Task: estimate the DFT-LDA result for the neutral Zn vacancy (VZn) in ZnTe (I-4m2) (in-plane strain: -1% biaxial, plane: (001), cell size: 32 atoms, μ_Te at the Te-rich limit) (remark: doubtful: it includes the strain energy of another functional's geometry).
Answer: defect formation energy 1.49 eV

Task: estimate the DFT (PBE) result for neutral Hf on the Zr site (HfZr) in Hf2ZrSe6 (P-3m1) (vs. pure elements, 36 atoms/cell) (remark: doubtful: it includes the strain energy of another functional's geometry).
Answer: defect formation energy -0.07 eV

Task: estimate the SevenNet-l3i5 (machine-learned potential) result for a neutral rubidium-on-potassium antisite defect in KRbBrI (R3m) (28-atom supercell, elemental reference states).
Answer: defect formation energy 0.00 eV

Task: estimate the PET-OMAD-S (machine-learned potential) result for a neutral Nb vacancy in TaNbC2 (P4/mmm) (32-atom cell, from the pure elements).
Answer: defect formation energy 4.38 eV